Crystal & System & Theory & Remark & Result \\
\hline
heavily V-doped Si3Ge (P-4m2) with 6.25% substitution on the Ge sublattice (7.5×10²⁰ cm⁻³) & ordered alloy, periodic array of neutral dopants, at the undoped r2SCAN lattice, no spin-orbit coupling & r2SCAN meta-GGA & not checked against measurements & doping-induced shift of the lowest level of the split valence band edge (majority spin) -0.235 eV; spectral weight of the lowest majority-spin VBM-derived level 78 %; ΔE_VBM (doped − undoped, 2nd-lowest sublevel, maj. spin) 1.020 eV; majority-spin spectral weight carried by the second-lowest level arising from the splitting of the valence band maximum (VBM) 9 %; dopant-induced energy shift of the third-lowest component of the split VBM, majority-spin channel 1.220 eV; spectral weight of the third-lowest level into which the valence band edge splits, majority spin 9 % \\
Si-substituted 2H-MoSe2 (P63/mmc, 2.08% of Se replaced, N_Si = 6.7×10²⁰ cm⁻³) & bulk layered crystal, periodic array of neutral dopants, at the undoped r2SCAN+rVV10 lattice, no spin-orbit coupling & r2SCAN on r2SCAN+rVV10 geometries & not checked against measurements & valence band edge shift due to doping (lowest split component) -0.053 eV; share of the valence-band-edge spectral weight in the lowest split level 89 %; energy shift upon doping of the second-lowest component of the split valence band maximum 0.827 eV; share of the valence-band-edge spectral weight in the second-lowest split level 9 % \\
4H-SiC (P63mc) with Cd on 1.56% of the C sites (7.6×10²⁰ cm⁻³) & periodic array of neutral dopants, site beside 4 Si (hexagonal), at the undoped r2SCAN lattice, site symmetry 3m, no spin-orbit coupling & HSE06 on r2SCAN geometries & not checked against measurements & doping-induced shift of the lowest level of the split valence band edge (majority spin) -0.113 eV; spectral weight of the lowest majority-spin VBM-derived level 87 %; ΔE_VBM (doped − undoped, 2nd-lowest sublevel, maj. spin) 1.889 eV; majority-spin spectral weight carried by the second-lowest level arising from the splitting of the valence band maximum (VBM) 7 % \\
4H-SiC (space group P6₃mc) in which Mn replaces 6.25% of the C atoms (3.0×10²¹ cm⁻³) & periodic array of neutral dopants, site beside 4 Si (hexagonal), at the undoped r2SCAN lattice, site symmetry m, no spin-orbit coupling & r2SCAN meta-GGA & not checked against measurements; another form is close in energy, and other methods may prefer it & doping-induced shift of the lowest level of the split valence band edge (majority spin) -0.281 eV; spectral weight of the lowest majority-spin VBM-derived level 28 %; ΔE_VBM (doped − undoped, 2nd-lowest sublevel, maj. spin) -0.187 eV; majority-spin spectral weight carried by the second-lowest level arising from the splitting of the valence band maximum (VBM) 37 %; dopant-induced energy shift of the third-lowest component of the split VBM, majority-spin channel 0.475 eV; spectral weight of the third-lowest level into which the valence band edge splits, majority spin 9 % \\
In2O3 (cubic, Ia-3) with a substitutional F content of 4.8×10²⁰/cm³ (1.04% of O lattice sites) & periodic array of neutral dopants, at the undoped r2SCAN lattice, no spin-orbit coupling & LAK on r2SCAN geometries & not checked against measurements & valence band edge shift due to doping (lowest split component) -0.138 eV; share of the valence-band-edge spectral weight in the lowest split level 8 %; energy shift upon doping of the second-lowest component of the split valence band maximum -0.004 eV; share of the valence-band-edge spectral weight in the second-lowest split level 90 % \\
cubic BN (F-43m) with a 1.56% Ge fraction on the N sublattice (1.3×10²¹ cm⁻³) & periodic array of neutral dopants, at the undoped r2SCAN lattice, site symmetry 3m, no spin-orbit coupling & TASK on r2SCAN geometries & not checked against measurements; another form is close in energy, and other methods may prefer it & doping-induced shift of the lowest level of the split valence band edge (majority spin) -0.186 eV; spectral weight of the lowest majority-spin VBM-derived level 84 %; ΔE_VBM (doped − undoped, 2nd-lowest sublevel, maj. spin) 1.866 eV; majority-spin spectral weight carried by the second-lowest level arising from the splitting of the valence band maximum (VBM) 8 % \\
AlN (P63mc) with Pb on 2.78% of the Al sites (1.3×10²¹ cm⁻³) & periodic array of neutral dopants, at the undoped r2SCAN lattice, no spin-orbit coupling & LAK on r2SCAN geometries & not checked against measurements & energy of the lowest minority-spin VBM-derived level relative to the undoped VBM -0.480 eV; minority-spin spectral weight of the lowest level of the split valence band edge 13 %; change in energy with doping of the next-to-lowest level split from the top of the valence band, for minority spin 0.039 eV; spectral weight of the second-lowest minority-spin level derived from the valence-band edge 82 % \\
4H-SiC (space group P6₃mc) in which Mg replaces 6.25% of the C atoms (3.0×10²¹ cm⁻³) & periodic array of neutral dopants, site beside 4 Si (quasi-cubic), at the undoped r2SCAN lattice, site symmetry 1, no spin-orbit coupling & LAK on r2SCAN geometries & not checked against measurements; the structure may be peculiar to so small a cell; another form is close in energy, and other methods may prefer it & valence band edge shift due to doping (lowest split component) -0.219 eV; share of the valence-band-edge spectral weight in the lowest split level 39 %; energy shift upon doping of the second-lowest component of the split valence band maximum -0.166 eV; share of the valence-band-edge spectral weight in the second-lowest split level 32 % \\
In2O3 (cubic, Ia-3) with a substitutional Tl content of 4.8×10²⁰/cm³ (1.56% of In lattice sites) & periodic array of neutral dopants, site beside 6 O, at the undoped r2SCAN lattice, site symmetry 2, no spin-orbit coupling & r2SCAN meta-GGA & not checked against measurements; another form is close in energy, and other methods may prefer it & valence band edge shift due to doping (lowest split component) -0.008 eV; share of the valence-band-edge spectral weight in the lowest split level 80 %; energy shift upon doping of the second-lowest component of the split valence band maximum 0.051 eV; share of the valence-band-edge spectral weight in the second-lowest split level 19 % \\
In2O3 (cubic, Ia-3) with a substitutional P content of 9.5×10²⁰/cm³ (3.12% of In lattice sites) & periodic array of neutral dopants, site beside 6 O, at the undoped r2SCAN lattice, site symmetry 2, no spin-orbit coupling & HSE06 on r2SCAN geometries & not checked against measurements & valence band edge shift due to doping (lowest split component) -0.338 eV; share of the valence-band-edge spectral weight in the lowest split level 9 %; energy shift upon doping of the second-lowest component of the split valence band maximum -0.094 eV; share of the valence-band-edge spectral weight in the second-lowest split level 32 %; shift of the third-lowest valence-band-edge sublevel upon doping -0.048 eV; SW of the third-lowest valence-band-edge sublevel 21 % \\